ZrTlAg3S4 (P-43m, No. 215); HSE06 hybrid DFT; density: 4.940 g/cm^3; mean nearest-neighbor separation: 2.557 Å; unit-cell edge length a: 6.310 Å; average of the 4 shortest interatomic distances from the Zr site: 2.405 Å
CuPtWTi (Pm, No. 6); r2SCAN meta-GGA; density: 13.79 g/cm^3; mean nearest-neighbor separation: 2.634 Å; unit-cell edge length a: 5.772 Å; lattice parameter b: 3.410 Å; c-axis length: 5.999 Å; conventional-cell β: 90.28 °
Y3MnAl3Sn2 (P-62m); r2SCAN meta-GGA; density: 5.365 g/cm^3; mean nearest-neighbor separation: 2.820 Å; unit-cell edge length a: 7.235 Å; c-axis length: 4.370 Å; average of the 9 shortest interatomic distances from the Sn site: 3.035 Å
Zn6IrSrBa (P3m1, No. 156); DFT (PBEsol); density: 7.527 g/cm^3; mean nearest-neighbor separation: 2.726 Å; unit-cell edge length a: 5.867 Å; c-axis length: 5.991 Å; average of the 18 shortest interatomic distances from the Sr site: 3.408 Å
CS2 (carbon disulphide) (P42/mnm, No. 136), 1.5 GPa; r2SCAN+D3(BJ); density: 1.838 g/cm^3; mean nearest-neighbor separation: 1.548 Å; minimum nearest-neighbour distance for C: 1.548 Å; vs experiment: CS2 (phase not stated) at ambient pressure: density = 1.5539 g/cm³ (157.5 K)
Ta6Pt7 (R-3m); r2SCAN meta-GGA; density: 18.92 g/cm^3; mean nearest-neighbor separation: 2.685 Å; unit-cell edge length a: 5.196 Å; c-axis length: 27.60 Å; mean first-shell distance ⟨R⟩ for the Pt site: 2.799 Å
BiSbSe3 (Cm, No. 8); r2SCAN meta-GGA; density: 6.086 g/cm^3; mean nearest-neighbor separation: 2.774 Å; unit-cell edge length a: 14.27 Å; lattice parameter b: 8.192 Å; c-axis length: 11.92 Å; conventional-cell β: 117.2 °
AlGa4N2P3 (R3m, No. 160); r2SCAN meta-GGA; density: 4.337 g/cm^3; mean nearest-neighbor separation: 2.129 Å; unit-cell edge length a: 3.578 Å; c-axis length: 44.23 Å; average of the 4 shortest interatomic distances from the P site: 2.282 Å
V8CrFe3 (C2/m); DFT (PBEsol); density: 7.267 g/cm^3; mean nearest-neighbor separation: 2.422 Å; unit-cell edge length a: 8.238 Å; lattice parameter b: 5.790 Å; c-axis length: 6.351 Å; conventional-cell β: 108.9 °
LiPtPd2 (P4/mmm); r2SCAN meta-GGA; density: 12.10 g/cm^3; mean nearest-neighbor separation: 2.712 Å; unit-cell edge length a: 3.872 Å; c-axis length: 3.797 Å; average of the 12 shortest interatomic distances from the Li site: 2.720 Å
BiGaS (R-3m, No. 166); r2SCAN+rVV10; density: 7.128 g/cm^3; mean nearest-neighbor separation: 2.602 Å; unit-cell edge length a: 3.489 Å; c-axis length: 41.20 Å; average of the 4 shortest interatomic distances from the S site: 2.613 Å
HfCrNb2C4 (C2/m), spins alternating (010) planes; DFT (PBEsol); density: 8.973 g/cm^3; mean nearest-neighbor separation: 2.164 Å
MgZn3Te4 (P-43m); HSE06 hybrid DFT; density: 5.026 g/cm^3; mean nearest-neighbor separation: 2.685 Å; unit-cell edge length a: 6.227 Å; average of the 4 shortest interatomic distances from the Te site: 2.697 Å
MnCaCl5 (C2/c, No. 15); r2SCAN meta-GGA; density: 2.494 g/cm^3; mean nearest-neighbor separation: 2.398 Å; unit-cell edge length a: 10.62 Å; lattice parameter b: 7.659 Å; c-axis length: 9.776 Å; conventional-cell β: 114.3 °
Ti7As (I4/mmm, No. 139); r2SCAN meta-GGA; density: 5.107 g/cm^3; mean nearest-neighbor separation: 2.780 Å; unit-cell edge length a: 3.931 Å; c-axis length: 17.26 Å; average of the 12 shortest interatomic distances from the As site: 2.869 Å
Ag2SrSiTe3Se (P1, No. 1); r2SCAN meta-GGA; density: 5.561 g/cm^3; mean nearest-neighbor separation: 2.612 Å; unit-cell edge length a: 6.655 Å; lattice parameter b: 6.795 Å; c-axis length: 6.818 Å; mean first-shell distance ⟨R⟩ for the Te site: 2.525 Å